Calculated properties

Task: estimate the DFT (r2SCAN) result for NiS (space group P6₃/mmc).
Answer: shear modulus 60 GPa and Young's modulus 152 GPa

Q: What does PBEsol+DMFT at 600 K with a fixed double counting, paramagnetic give for NbFeGe (space group P4/nmm) (double counting: fixed, bands: pbesol, kelvin: 600)?
A: The paramagnet's gap by DMFT is 0.0 eV, the paramagnet's largest lasting local moment along one axis by DMFT is 1.74 μB and the largest instantaneous local moment along one axis by DMFT is 2.29 μB.

Q: What does r2SCAN+U+rVV10 give for V₂WO₇ (space group P-1)?
A: The net magnetic moment is 0.00 μB per atom.

Task: estimate the DFT (r2SCAN) result for ZnGaAsS (01-18) (space group R3m).
Answer: surface energy 0.61 J/m²